Simulation summary

ScIn₂GaAl₃N₇ [Cm] by MS0 (remark: doubtful: it includes the strain energy of another functional's geometry) -> mixing energy relative to ScGa₃Al₃N₇ and ScIn₃Al₃N₇ in the Cm structure 4.216 meV/atom
ScInGa₂Al₃N₇ [Cm] by MS0 (remark: doubtful: it includes the strain energy of another functional's geometry) -> mixing energy relative to ScGa₃Al₃N₇ and ScIn₃Al₃N₇ in the Cm structure 3.252 meV/atom